Formula; Symmetry; Theory; Average electron effective mass [m₀]
Cl6 K2 S1; #225; WC; 0.47